Computed values

| crystal | symmetry | case | theory | calculated energy band gap [eV] |
|---|---|---|---|---|
| Au$_4$MgYZn$_2$ | - | (11$\bar{2}$0)-oriented film, thickness t ≈ 9 Å | MS-B86bl | 0.00 |
| orthorhombic Al$_2$AuCa | Cmcm, no. 63 | (001) surface plane, film 7.0 angstroms in thickness | HSEsol | 0.00 |
| V3Si2 | P4/mbm | - | optB86b-vdW | 0.00 |
| tetragonal CoIr | I4$_1$/amd, no. 141 | (001) surface plane, film 5.6 angstroms in thickness | HSE06 | 0.00 |
| monoclinic LiO$_2$Sb | P2$_1$/m, no. 11 | - | MN15 | 5.63 |
| Ti2Cu3Al | Cmmm | - | BEEF-vdW | 0.00 |
| IrScTi | - | (001)-oriented film, around 8 Å in thickness, indices relative to the ordered structure's axes, outermost Sc exchanged for Zr | HSE06 | 0.00 |
| monoclinic Na$_2$S$_3$U | C2/m, no. 12 | (010) surface plane, film 5.9 angstroms in thickness | r2SCAN | 0.89 |